DFT results

formula & symmetry & case & theory & remark & result \\
\hline
θ-alumina & - & Hf at the Al position neighboring Mg at the Al position ($\mathrm{Hf_{Al}}$–$\mathrm{Mg_{Al}}$), charge +1, spin 1/2, on the Al site with 6 O at a mean 1.93 Å and the Al site with 6 O at a mean 1.93 Å, about C1 symmetry, nucleus: Al with 4 O at 1.73 to 1.83 Å, 1.83 Å from the atom with the most spin & HSE06 & HSE06, which gave the structure, may spread the hole too far & quadrupole coupling eQVzz/h of ²⁷Al 10.2 MHz; field-gradient asymmetry η 0.38; net spin on the atom (in its Voronoi cell) -0.004 electrons; net s spin on the atom (in its PAW sphere) -0.003 electrons; net p spin on the atom (in its PAW sphere) -0.005 electrons; net d spin on the atom (in its PAW sphere) 0.001 electrons \\
one Si atom on free-standing graphene with a single C vacancy whose 3 rim atoms are replaced by N & - & where the atom lands & r2SCAN+rVV10 & - & harmonic wavenumber of the guest with the sheet held still (highest mode) 434 cm-1; harmonic wavenumber of the guest with the sheet held still (2nd highest mode) 414 cm-1; harmonic wavenumber of the guest with the sheet held still (3rd highest mode) 410 cm-1 \\
distorted, bare (100) slab of cubic TaN & - & surface Ta atom (bonded to 5 N and H, and to C of the adsorbate; 0.6 Å below the adsorbate-free surface's top heavy atom; one of 2 alike) beside intact adsorbed AlEt3, at a coverage of 0.65/nm² & PBEsol ΔSCF on r2SCAN+rVV10 geometries & its lab check passed, but had no case like this; the thin slab distorts; the surface is metastable, as it has a lower form; the slab is probably too thin, so it may be 0.4 eV off & core-level Ta 4f7/2 binding-energy shift (relative to the substrate's own line) -0.17 eV \\
Si$_3$N$_4$/Al$_{0.25}$Ga$_{0.75}$N system (polar Al$_{0.25}$Ga$_{0.75}$N orientations) & - & N atom (bonded to 1 H at 1.05 Å, 1 N at 1.52 Å and 2 Si at 1.92 to 1.96 Å; 1.5 Å from the defect's centre; 2.2 Å into the amorphous Si3N4 from the interface at the metal face (0001) of Al0.25Ga0.75N) at an N dangling bond (backed by two Si and one Ga) (charge +1; 1.4 Å into the amorphous Si3N4 from the interface at the metal face (0001) of Al0.25Ga0.75N) in a stack & PBEsol ΔSCF on HSE06 geometries & atoms' shifts narrowly missed their lab check; one small model of the interface; includes this model's interface dipole & core-level N 1s binding-energy shift (relative to the mean line inside the Al0.25Ga0.75N without the defect) 3.42 eV; initial-state part of the N 1s shift (relative to the mean line inside the Al0.25Ga0.75N without the defect) 3.04 eV; final-state (screening) part of the N 1s shift (relative to the mean line inside the Al0.25Ga0.75N without the defect) 0.38 eV \\
(110)-oriented silicon in which every top surface atom carries one H atom & - & etch step Cl2(g) → Cl (on a further Si) + Cl (on the site's own Si and its neighbour Si), with the surface's Si-Si and Si-Si parted (the first reaction of Cl2 near the Si-Si back bond of (*Si)(*SiH)2SiCl), lateral cell size: 1.25 nm² & RPBE//r2SCAN+rVV10 & not checked against measurements & adsorption energy before reaction (negative if bound) 0.16 eV; reaction energy (from the separated reactants to the product) 0.18 eV \\
parallel-plate capacitor of wurtzite-type Al$_{0.67}$Sc$_{0.33}$N(0001) with both Pt(111) plates grounded & - & 8 cation planes thick, ordered alloy with zigzag chains of the rarer cation, fcc Pt strained to fit the film, abrupt single-domain model, with Ti in place of the metal of the electrode's first plane at its top interface, polarized toward the top interface, at the interface that the polarization points away from & r2SCAN+rVV10 & not checked against measurements; an electrode reconstructed & areal density of contacts from the film's Al to the electrode's Pt 21.7 per nm²; shortest length of contacts from the film's Al to the electrode's Pt 2.99 Å; mean length of contacts from the film's Al to the electrode's Pt 3.03 Å \\
the aqueous cleavage of the Ge-Ge bond of Ge(GeH3)(OH)2-GeH3 (a cluster model of germanium) by water & - & no further explicit waters, etchant at 1 mol/L, direct path with no adduct & LC-ωPBE-D3(BJ)/SMD//B3LYP-D4 & this method missed its lab check; the change with temperature is unreliable; ωB97M-V's barriers for Ge and SiGe are far above those from measured etch rates & log10 of the Eyring rate per bond in s⁻¹ (80 °C, in pure water) -14.9; log10 of the Eyring rate per bond in s⁻¹ (160 °C, in pure water) -10.5 \\
Cl at the Σ9 (114)[1-10] symmetric tilt grain boundary in fcc Rh & - & 0.82 solute atoms per nm² & r²SCAN & this method missed its lab check & segregation energy from its most stable site in bulk Rh (negative if bound) (most stable site) -0.97 eV \\
hydroxylated monoclinic HfO$_2$(-111) slab carrying 2.3 bridging and 2.3 terminal OH groups per square nanometer & - & band of the symmetric C-H stretch of CH3 bonded to C (one mode per cell) at the reacting site after the step O-H* + Ru(EtCp)(dmpd) → O-Ru(EtCp)* + Hdmpd (dmpd = 2,4-dimethylpentadienyl), slab model with a cell area of 1.3 nm² & PBEsol & the product may have lower forms & mean length of the stretching bonds 1.104 Å \\
gas-phase oxidative addition Mo(EtCp)2 + H2O → MoH(EtCp)2(OH) & - & - & transition-state theory with Eckart tunneling on ωB97M-V//ωB97X-D3(BJ) & this method missed its lab check on rates; needs a change of spin, so may be far slower; another path, which needs no crossing of spins, may set the rate; may be far slower at low pressure & log10 of the reaction probability per collision (100 °C, singlet path, high-pressure limit) -13.7; log10 of the reaction probability per collision (200 °C, singlet path, high-pressure limit) -12.1; log10 of the reaction probability per collision (300 °C, singlet path, high-pressure limit) -10.9; log10 of the reaction probability per collision (400 °C, singlet path, high-pressure limit) -10.1 \\
monoclinic gallium oxide & - & In at the Ga position neighboring Sn at the Ga position ($\mathrm{In_{Ga}}$–$\mathrm{Sn_{Ga}}$), charge +1, on the Ga site with 6 O at 1.94 to 2.07 Å, atom: Sn with 6 O at 2.01 to 2.11 Å, part of the defect & HSE06 ΔSCF on r2SCAN geometries & such values missed their lab check, which had only other elements & core-level Sn 3d binding-energy shift (relative to Sn on Ga's site at charge +1) 0.01 eV \\
non-crystalline Ga-Zn oxide of metal composition Ga:Zn = 1:1 & - & Zn atom (bonded to 4 O; 2.59 Å from the defect) at an O vacancy holding two H (charge +2; as one H on metal and a hydroxyl; the missing O was bonded to 2 Ga and 1 Zn; nearest metals Ga at 1.8 Å, Zn at 2.2 Å, Ga at 2.9 Å, Zn at 3.1 Å and Ga at 3.2 Å) & r²SCAN & such values missed their lab check; a learned potential made the glass & quadrupole coupling C_Q of ⁶⁷Zn -17.7 MHz; field-gradient asymmetry η 0.86 \\
amorphous In-Ga-Zn-O (In:Ga:Zn = 1:1:2) & - & O atom (bonded to 3 In and 1 Zn; 2.69 Å from the defect) at interstitial H (charge -1; as H on metal; nearest metals Ga at 1.7 Å, In at 1.9 Å, Zn at 2.8 Å, Zn at 2.9 Å and Zn at 3.2 Å) & r²SCAN & such values missed their lab check; a learned potential made the glass; usually not the lowest form at this charge & quadrupole coupling C_Q of ¹⁷O -2.35 MHz; field-gradient asymmetry η 0.77 \\
amorphous In-Ga-Zn-O (In:Ga:Zn = 5:1:3) & - & O atom (bonded to 1 In, 1 Ga and 1 Zn; 3.23 Å from the defect) at interstitial H (charge +1; as a hydroxyl; nearest metals Ga at 2.5 Å, In at 2.6 Å, In at 2.6 Å, In at 2.9 Å and In at 3.1 Å) & HSE06 on r2SCAN geometries & such values missed their lab check; a learned potential made the glass & quadrupole coupling C_Q of ¹⁷O 5.39 MHz \\
elementary step CH$_3$CO* + * → CH$_3$C* + O* on Ir(100) & - & - & harmonic transition-state theory on rev-vdW-DF2 & this method missed its lab check on barriers & log10 of the forward rate constant in s⁻¹ (200 °C) 7.4; log10 of the forward rate constant in s⁻¹ (300 °C) 8.4; log10 of the forward rate constant in s⁻¹ (400 °C) 9.1; log10 of the backward rate constant in s⁻¹ (300 °C, per site at unit coverages) 6.2 \\
P21/c Hf$_{0.5}$Zr$_{0.5}$O$_2$ with 18.8% of the cations replaced by Pr, charge-balanced by O vacancies at 4.69% site concentration & - & fully relaxed Hf$_{13}$Zr$_{13}$Pr$_6$O$_{61}$ supercell, one special quasi-random structure & r2SCAN+rVV10 & the monoclinic phase is strongly distorted & monoclinic angle 97.9 degrees; volume per cation site 36.49 Å³ \\
InGaZnO$_4$ (IGZO) & P2/m & Li at the Zn position neighboring N at the O position ($\mathrm{Li_{Zn}}$–$\mathrm{N_{O}}$), ordered cation arrangement, at the O site with 2 Ga and 2 Zn nearest neighbours, mean distance 2.03 Å, net magnetization 2 μB in charge state +2 and 1 μB in charge state +1, metastable structure in charge state +2 & r2SCAN + one-dimensional multiphonon theory with HSE06 coupling & one charge is never the lowest (negative U); one charge would lose its carrier to a band; from an extrapolated curve; depends on where the coupling is taken; such values missed their lab check badly, and real capture can be far faster & direct multiphonon capture cross-section at 300 K (electron capture at charge +2) 1.9e-14 cm² \\
non-crystalline In-Ga oxide of metal composition In:Ga = 1:1 & - & Ga atom (neighbours O at 1.84 and 1.92 Å; H at 1.63 Å; nearest metal In at 2.88 Å; 1.63 Å from the defect) with the most spin in its sphere at an O vacancy holding one H (charge 0; as H on metal; the missing O was bonded to 3 In and 1 Ga; nearest metals Ga at 1.7 Å, In at 2.2 Å, In at 2.7 Å, In at 2.8 Å and Ga at 3.5 Å) & LAK on r2SCAN geometries & not checked against measurements; a learned potential made the glass; the isotropic part lacks core polarization; this form is never the stable one in HSE06 & isotropic ⁶⁹Ga hyperfine coupling 2342 MHz; principal ⁶⁹Ga hyperfine value (smallest in size) 2257 MHz; principal ⁶⁹Ga hyperfine value (middle in size) 2262 MHz; principal ⁶⁹Ga hyperfine value (largest in size) 2508 MHz \\
hexagonal boron nitride & - & B-on-N antisite neighboring C at the N position ($\mathrm{B_{N}}$–$\mathrm{C_{N}}$), at the measured lattice, charge -1, atom: C with 3 B at 1.49 to 1.51 Å, part of the defect & PBEsol ΔSCF on r2SCAN geometries & such values missed their lab check & core-level C 1s binding-energy shift (relative to C on N's site at charge -1) 0.82 eV \\
amorphous In-Ga-Zn-O (In:Ga:Zn = 1:4:1) & - & O atom (bonded to 2 Ga and 2 Zn; 3.45 Å from the defect) at interstitial H (charge +1; as a hydroxyl; nearest metals Ga at 2.4 Å, Zn at 2.5 Å, In at 2.6 Å, In at 2.8 Å and Zn at 3.4 Å) & r²SCAN & not checked against measurements; a learned potential made the glass; without the cell's charged background, about 0.2 eV higher per unit of positive charge; with the core hole its sign may differ & initial-state O 1s binding-energy shift (relative to its element's mean in the defect-free film) 0.52 eV; initial-state O 1s binding-energy shift (relative to the same atom without the defect) 0.16 eV \\
vapor-phase ligand metathesis of SnCl$_2$ with SiH(CH$_3$)$_3$ giving SnHCl and SiCl(CH$_3$)$_3$ & - & - & PW6B95-D3(BJ)//ωB97X-D3(BJ) & not checked against measurements & reaction enthalpy at 298 K 38.9 kJ/mol \\
silicon-doped, cation-deficient ZnO, hexagonal BN-like polymorph with planarity enforced, 2.08% dopant and 2.08% compensating vacancies on cation sites & - & fully relaxed Zn$_{46}$SiO$_{48}$ supercell, one special quasi-random structure & r2SCAN+rVV10 & not checked against measurements & lattice constant a 3.409 Å; lattice constant c 4.429 Å \\
amorphous Ga-Zn oxide (Ga:Zn = 2:1) & - & O atom (bonded to 3 Ga; 2.67 Å from the defect) at interstitial H (charge -1; as H on metal; nearest metals Zn at 1.6 Å, Ga at 1.9 Å, Ga at 2.9 Å, Ga at 2.9 Å and Ga at 3.0 Å) & r²SCAN & not checked against measurements; a learned potential made the glass; usually not the lowest form at this charge; without the cell's charged background, about 0.2 eV higher per unit of positive charge; with the core hole its sign may differ & initial-state O 1s binding-energy shift (relative to its element's mean in the defect-free film) 0.32 eV; initial-state O 1s binding-energy shift (relative to the same atom without the defect) -0.16 eV \\
first intermediate in the aqueous cleavage of the Sc-N bond of ScCl2(H2O)-NHSc(OH)2(H2O) (a cluster model of ScN) by H2O2 (keeping its O-O bond) & - & 3 further explicit waters, etchant at 1 mol/L, a path on which the metal first binds the new group; at this point: with the bond whole and a new group other than water on the metal & ωB97M-V/SMD//B3LYP-D4 & - & Sc-N Wiberg bond order (bond to the leaving group) 0.51; intrinsic atomic orbital charge on the central Sc 1.14 e; intrinsic atomic orbital charge on the leaving N -0.98 e \\